DFT results

- yttrium copper antimonide YCuSb2 (P4/nmm), (100) slab, 4.3 Å slab: hybrid DFT (HSE06) (remark: doubtful: it includes the strain energy of another functional's geometry) surface energy 0.77 J/m²
- Lu-Au compound LuAu3 (Pmmn), (100) slab, 7.4 Å slab: HISS+SOC (remark: doubtful: it includes the strain energy of another functional's geometry) surface energy 1.13 J/m²
- yttrium gold selenide Y6AuSe5 (C2/m), (010) slab, 18.2 Å slab: DFT (r2SCAN) (remark: doubtful: it includes the strain energy of another functional's geometry) surface energy 0.94 J/m²
- RhNiP (P-62m), (10-10) surface, 20.4 Å film: HSE03 (remark: doubtful: it includes the strain energy of another functional's geometry) surface energy 1.72 J/m²
- Mo2RhNi (Pmmm), (110) surface, 11.0 Å film: HISS (remark: doubtful: it includes the strain energy of another functional's geometry) surface energy 2.88 J/m²
- calcium nickel oxide CaNi2O5 (Pmmn), (100) slab, 3.6 Å slab: r2SCAN+rVV10 (remark: doubtful: it includes the strain energy of another functional's geometry) surface energy 0.67 J/m²
- TiV3 (Cmcm), (001) surface, 8.4 Å film: hybrid DFT (HSE06) (remark: doubtful: it includes the strain energy of another functional's geometry) surface energy 2.25 J/m²
- Y-Pt-Ga compound YPtGa4 (Cmcm), (110) slab, 4.1 Å slab: hybrid DFT (HSE06) (remark: doubtful: it includes the strain energy of another functional's geometry) surface energy 1.18 J/m²
- Cu-Al compound Cu6Al (R-3m), (11-20) slab, 3.9 Å slab: HISS (remark: doubtful: it includes the strain energy of another functional's geometry) surface energy 1.45 J/m²
- Ti3HfC2As2 (P3m1), (11-20) slab, 8.0 Å slab: PET-MAD-S 1.6 (machine-learned potential) surface energy 2.41 J/m²
- Sr-Zn-Ga compound Sr2ZnGa2 (C2/m), (010) slab, 9.4 Å slab: DFT (r2SCAN) surface energy 0.79 J/m²
- Zr4CoGa (P4/mcc), (101) surface, 8.3 Å film: SG4 (remark: doubtful: it includes the strain energy of another functional's geometry) surface energy 1.92 J/m²
- ordered W0.5Mo0.5Ge2 (Cmmm), (010) slab, 4.1 Å slab: DFT-LDA (remark: doubtful: it includes the strain energy of another functional's geometry) surface energy 1.81 J/m²
- Ir-Pd-Cu-Ga compound IrPdCuGa (F-43m), (110) slab, 8.4 Å slab: optB88-vdW (remark: doubtful: it includes the strain energy of another functional's geometry) surface energy 1.68 J/m²
- calcium rhodium silicide CaRhSi (P4/nmm), (100) slab, 14.3 Å slab: DFT-LDA (remark: doubtful: it includes the strain energy of another functional's geometry) surface energy 1.39 J/m²
- ordered Sc0.8Ga0.2N (Immm), (001) slab, 7.8 Å slab: DFT (r2SCAN) surface energy 3.23 J/m²